An In substitutional on Sn (InSn) in trigonal La3Ir2PtSn3 (P31m) (1 out of 9) was studied in GGA-PBEsol, where its density of electronic states g(E) within roughly 0.4 eV on either side of the Fermi level equals 0.517 states/eV per atom. A Cu substitutional on Pt (CuPt) in rhombohedral Mg4Pt2PdAu (R-3m) (1 out of 8) was studied in rev-vdW-DF2, where its density of electronic states g(E) within roughly 0.4 eV on either side of the Fermi level equals 0.332 states/eV per atom. tetragonal NbCoAl5 (P4/mmm) was studied in LDA, where its density of electronic states g(E) within roughly 0.4 eV on either side of the Fermi level equals 0.507 states/eV per atom. rhombohedral Ni6ZnAl8 (R-3) was studied in GGA-PBEsol, where its density of electronic states g(E) within roughly 0.4 eV on either side of the Fermi level equals 0.322 states/eV per atom. Within HSE, a neutral Pt-on-Zn antisite in HfRhPtZn (I-4m2) (32-atom cell) is found to have a density of electronic states g(E) within roughly 0.4 eV on either side of the Fermi level of 0.247 states/eV per atom. Within rev-vdW-DF2, trigonal Ta2Mo2S7Te (P3m1) is found to have a density of electronic states g(E) within roughly 0.4 eV on either side of the Fermi level of 0.394 states/eV per atom. Within HSE, a Bi substitutional on Pd (BiPd) (site 3 of 4) in keithconnite (Pd20Te7) (1 out of 20) is found to have a density of electronic states g(E) within roughly 0.4 eV on either side of the Fermi level of 0.344 states/eV per atom. S substituting for Se (site 2 of 2) in NbSe2 (P63/mmc) (1 in 32) was studied in HSE06+D3(BJ) (remark: doubtful: the cells may differ in a second way, such as a distortion that only some of them made, so their differences needn't come from the stated change), where its density of electronic states g(E) within roughly 0.4 eV on either side of the Fermi level equals 0.428 states/eV per atom. A neutral vacancy on the Se sublattice (VSe) (site 2 of 2) in tetragonal Sc4SiSe3 (I4/mmm) (32 atoms/cell) was studied in r²SCAN, where its density of electronic states g(E) within roughly 0.4 eV on either side of the Fermi level equals 0.425 states/eV per atom. A Mn substitutional on Pt (MnPt) in orthorhombic PtGe2 (platinum digermanide) (Pnnm) (1 out of 8) was studied in GGA-PBEsol, where its density of electronic states g(E) within roughly 0.4 eV on either side of the Fermi level equals 0.402 states/eV per atom, its DOS spin polarization near E_F equals -3.05 %, its net spin magnetic moment per cell equals 2.309 μ_B and its largest local magnetic moment (spin contribution) equals 2.237 μ_B. Within GGA-PBEsol, a neutral Pt-on-Pd antisite defect (PtPd) in tetragonal Ti2MnPt2PdAl2 (P-4m2) (32 atoms/cell) is found to have a density of electronic states g(E) within roughly 0.4 eV on either side of the Fermi level of 0.547 states/eV per atom. Mg7Sc (Fm-3m) was studied in LDA, where its density of electronic states g(E) within roughly 0.4 eV on either side of the Fermi level equals 0.757 states/eV per atom. Within MS-PBEl, monoclinic Hf3CoSi3 (C2/m) (remark: doubtful: the average over energy may be far from the value at the Fermi level itself, and can even change the other way) is found to have a density of electronic states g(E) within roughly 0.4 eV on either side of the Fermi level of 0.482 states/eV per atom. A neutral Al vacancy in Zr2VAl3 (R-3m) (24-atom cell) was studied in HSE, where its density of electronic states g(E) within roughly 0.4 eV on either side of the Fermi level equals 0.620 states/eV per atom. cubic NiZnAs (F-43m) was studied in SCAN, where its density of electronic states g(E) within roughly 0.4 eV on either side of the Fermi level equals 0.406 states/eV per atom. A Mn substitutional on Ti (MnTi) in rhombohedral Cr2TiTa2C5 (R3m) (1 out of 4) was studied in GGA-PBEsol (remark: not the ground state; doubtful: the cells may differ in a second way, such as a distortion that only some of them made, so their differences needn't come from the stated change), where its density of electronic states g(E) within roughly 0.4 eV on either side of the Fermi level equals 0.493 states/eV per atom, its DOS spin polarization near E_F equals 19.30 % and its largest local magnetic moment (spin contribution) equals 1.659 μ_B. A Fe substitutional on Co (FeCo) in cubic Co2Al3Si (Fd-3m) (1 out of 8) was studied in r²SCAN, where its density of electronic states g(E) within roughly 0.4 eV on either side of the Fermi level equals 0.312 states/eV per atom. tetragonal La2Au4GaGe3 (P-4m2) was studied in AM05, where its density of electronic states g(E) within roughly 0.4 eV on either side of the Fermi level equals 0.369 states/eV per atom. rhombohedral Ti2InS (R3m) was studied in GGA-PBEsol, where its density of electronic states g(E) within roughly 0.4 eV on either side of the Fermi level equals 0.721 states/eV per atom. Within rVV10, a P substitutional on Se (PSe) (next to 3 Mo) in orthorhombic TiMo3Se6Te2 (Imm2) (1 out of 12) is found to have a density of electronic states g(E) within roughly 0.4 eV on either side of the Fermi level of 0.535 states/eV per atom. A neutral H interstitial in AlGa (R-3m) (under -1.5% of biaxial strain in the (0001) plane ({111} on the underlying cubic axes), 32-atom cell) was studied in GGA-PBEsol, where its density of electronic states g(E) within roughly 0.4 eV on either side of the Fermi level equals 0.387 states/eV per atom. A Hf substitutional on Zr (HfZr) in tetragonal Zr2Fe2In (P4/mbm) (1 out of 12) was studied in r²SCAN, where its density of electronic states g(E) within roughly 0.4 eV on either side of the Fermi level equals 0.687 states/eV per atom, its DOS spin polarization near E_F equals -9.57 %, its net spin magnetic moment per cell equals 19.02 μ_B and its largest local magnetic moment (spin contribution) equals 2.189 μ_B. Within HSE12, a neutral vacancy on the Mg sublattice (VMg) in tetragonal MgAuSb (I-4m2) (-2% biaxial strain in the (001) plane, 24-atom supercell) is found to have a density of electronic states g(E) within roughly 0.4 eV on either side of the Fermi level of 0.135 states/eV per atom. An In substitutional on Mg (InMg) in rhombohedral MgY3Zn4 (R-3m) (1 out of 4) was studied in HSE, where its density of electronic states g(E) within roughly 0.4 eV on either side of the Fermi level equals 0.464 states/eV per atom. Sr2WAgO6 (C2/m) was studied in r²SCAN, where its density of electronic states g(E) within roughly 0.4 eV on either side of the Fermi level equals 0.220 states/eV per atom. A Cu substitutional on Au (CuAu) in tetragonal Ba2CaAu (P4/mmm) (1 out of 8) was studied in r²SCAN, where its density of electronic states g(E) within roughly 0.4 eV on either side of the Fermi level equals 0.987 states/eV per atom. purple plague (gold dialuminide) was studied in r2SCAN-L, where its density of electronic states g(E) within roughly 0.4 eV on either side of the Fermi level equals 0.301 states/eV per atom. A neutral vacancy on the Mn sublattice (VMn) in tetragonal MnIr4Ga3 (I4/mmm) (32 atoms/cell) was studied in r²SCAN, where its density of electronic states g(E) within roughly 0.4 eV on either side of the Fermi level equals 0.290 states/eV per atom, its DOS spin polarization near E_F equals 38.86 %, its net spin magnetic moment per cell equals 12.74 μ_B and its largest local magnetic moment (spin contribution) equals 3.927 μ_B. Within HSE, rhombohedral SrCa2Mg9 (R-3m) is found to have a density of electronic states g(E) within roughly 0.4 eV on either side of the Fermi level of 0.507 states/eV per atom. Within HSE, Pt substituting for Rh in Ti3IrRhIn3 (P3) (1 in 6) is found to have a density of electronic states g(E) within roughly 0.4 eV on either side of the Fermi level of 0.333 states/eV per atom. Within WC, TaVPd6 (P4/mmm) is found to have a density of electronic states g(E) within roughly 0.4 eV on either side of the Fermi level of 0.747 states/eV per atom and a largest local magnetic moment (spin contribution) of 2.019 μ_B. A neutral vacancy on the Zr sublattice (VZr) (site 2 of 3) in monoclinic Zr6NbMoC8 (C2/m) (48 atoms/cell) was studied in GGA-PBEsol, where its density of electronic states g(E) within roughly 0.4 eV on either side of the Fermi level equals 0.333 states/eV per atom.